Simulation summary

[DFT (PBE)] orthorhombic PbCsBrCl2 in No. 31 (remark: doubtful: it includes the strain energy of another functional's geometry): alloy formation enthalpy from the Pnma parent compounds CsPbBr3 and CsPbCl3 = 1.400 meV/atom